## Cs3Au2Br (P4/mmm), (110) surface, 11.9 Å film
LDA results
CBM depth below vacuum: 2.39 eV

## Hf5ZrCo4 (P4/mmm), (110) surface, 8.9 Å film
r²SCAN results
N(E) within ~0.2 eV of E_F: 0.710 states/eV per atom
maximum local spin moment: 1.380 μB

## HfS2Cl2, sheet
HSE06 results
E_vac − E_VBM: 6.78 eV

## Cs2Ba2AsSb (P4mm)
HSE06 results
cell length a: 5.865 Å
unit-cell parameter c: 8.666 Å
theoretical density: 4.106 g/cm³
average nearest-neighbor distance: 3.458 Å
⟨d_NN⟩ for Cs: 3.685 Å

## TiSi₃TaC₅ (P3m1), W_{Ta} center, 1 out of 4
HSE06 results
N(E) within ~0.4 eV of E_F: 0.135 states/eV per atom

## Y₄AsTe₃ (I4/mmm), (1 0 0) slab, t_film = 12.0 Å
N12 results
remark: doubtful: it includes the strain energy of another functional's geometry
surface energy per unit area: 0.36 J m⁻²

## KMnSbI₆ (P312), Sb_{I}× center, 27 atoms/cell
PBEsol results
displacement d_max of the most displaced host atom: 0.461 Å

## Ti4SiC2As (P-6m2)
PBEsol results
bulk modulus B_0: 177 GPa